compound, space group, system, theory, remark, result
K5Ti3O8, P-1, -, r2SCAN+U, -, maximum local magnetic moment 0.45 μB; μ_0M_s 0.00 T; energy by which FM order is favored over the best competing order -1 meV per magnetic atom
thallium mercury telluride Tl2HgTe4, I-42d, no spin, r2SCAN+rVV10, -, formation energy -0.16 eV per atom
BaBeBF7, R3m, -, r2SCAN meta-GGA, -, net magnetization 0.00 μB/atom
PI4Cl3, P21/m, -, r2SCAN+D4, -, net magnetization 0.00 μB/atom
rubidium rhodium indium hydride Rb2RhInH6, Fm-3m, -, r2SCANh, -, mean atomic volume 14.7 A^3/atom
Gd-Cu-Bi compound Gd2CuBi2, P63mc, -, r2SCAN meta-GGA, the magnetic order is undecided, net magnetization 2.93 μB/atom
BaB2O4, R-3, -, r2SCAN meta-GGA, -, net magnetization 0.00 μB/atom
Li2ZnI4, I-4, -, r2SCANh, -, theoretical Eg^dir 4.49 eV; density 3.95 g cm⁻³; formation energy with respect to competing phases 6 meV/atom
cesium manganese phosphide Cs2MnP2, Ibam, -, r2SCAN meta-GGA, -, maximum local magnetic moment 3.11 μB; μ_0M_s 0.21 T; abs(P(EF)) 98 %; energy by which FM order is favored over the best competing order 0.0 meV per magnetic atom
Rb2SnBr4, Cmce, -, r2SCAN+rVV10, -, net magnetization 0.00 μB/atom
CuCoFeO4, Imma, -, r2SCAN+U, -, formation energy -1.24 eV per atom
TiFe8Mn2K2O17, R-3m, -, r2SCAN+U, -, maximum local magnetic moment 3.96 μB; μ_0M_s 0.00 T; energy by which FM order is favored over the best competing order -187 meV per magnetic atom
NH4PBr3Cl, P-1, -, r2SCAN+D4, -, formation energy -0.55 eV per atom
lithium manganese nickel germanide Li10Mn8Ni9Ge9, I-4m2, -, r2SCAN meta-GGA, -, net magnetization 0.89 μB/atom
V-Ni-Ga compound V5NiGa2, P-4m2, -, r2SCAN meta-GGA, -, net magnetization 0.00 μB/atom
Au20Te3S7, P1, -, HSEsol, -, theoretical bandgap energy 2.16 eV